ZrSeHBr [R3m] by PET-OMAD-S+D3(BJ) (machine-learned potential) -> E_form -1.31 eV per atom
ordered AlSe₀.₅S₀.₅ [Cmmm], 3/3 superlattice by DFT-r2SCAN -> E_form -0.71 eV per atom